formula, symmetry, functional, formation enthalpy [eV per atom]
Pt₂TiMg, P4/mmm, r2SCAN, -1.0